gaseous Rh(dmae)2, name: bis(2-dimethylaminoethoxo)rhodium / ωB97M-V//ωB97X-D3(BJ) / Rh 4d share of the orbital emptied by vertical ionization: 74 % / Rh 5s share of the orbital emptied by vertical ionization: 11 % / O 2p share of the orbital emptied by vertical ionization: 8 % / root-mean-square radius of the orbital emptied by vertical ionization: 1.4 Å